Calculated properties

Crystal & Symmetry & Method & Calculated smallest direct gap [eV] \\
\hline
trigonal InGa3Se3S & P3m1 & GW (G₀W₀@PBE) & 1.510 \\